| Crystal | System | Functional | Remark | Result |
|---|---|---|---|---|
| a-InGaZnO4 at a low density of 5.24 g/cm³ | hydroxyl's O at interstitial H (charge -1; with two electrons trapped on metals) | HSE06 ΔSCF on r2SCAN geometries | a learned potential made the glass; some sites may ionize in a larger cell; some sites aren't minima in HSE06; most sites include a lasting rearrangement of the glass; most sites are probably less stable than at charge +1 | scatter (1σ) of the core-level O 1s binding-energy shift (over 34 sites) 0.43 eV |
| amorphous In-Ga oxide (In:Ga = 1:5) | O atom (of those within 4 Å) whose 1s level changes most at an O vacancy holding one H (charge +1) | HSE06 ΔSCF on r2SCAN geometries | not checked against measurements; a learned potential made the glass; some sites aren't minima in HSE06; some sites include a lasting rearrangement of the glass | scatter (1σ) of the core-level O 1s binding-energy shift (over 24 sites) 0.34 eV |
| amorphous In-Ga-Zn oxide (In:Ga:Zn = 2:3:1) | O atom (of those within 4 Å) whose 1s level changes most at an O vacancy holding one H (charge +1) | HSE06 ΔSCF on r2SCAN geometries | not checked against measurements; a learned potential made the glass; some sites include a lasting rearrangement of the glass | scatter (1σ) of the core-level O 1s binding-energy shift (over 24 sites) 0.37 eV |
| amorphous oxide of Ga and Zn in the atomic ratio 1:1 | O atom (of those within 4 Å) whose 1s level changes most at an O vacancy holding one H (charge -1; with two electrons trapped on metals) | LAK ΔSCF on r2SCAN geometries | not checked against measurements; a learned potential made the glass; some sites may ionize in a larger cell; some sites aren't minima in HSE06; some sites include a lasting rearrangement of the glass | scatter (1σ) of the core-level O 1s binding-energy shift (over 27 sites) 0.41 eV |